Crystal & Symmetry & Case & Functional & Remark & Substitution energy E_sub [eV] \\
\hline
Cd2Zn2SSe3 & Amm2 & Te-for-Se substitution (TeSe) (site 2 of 2), substituted fraction x = 1/12 & r2SCAN+D3(BJ) & doubtful: it includes the strain energy of another functional's geometry & 0.7 \\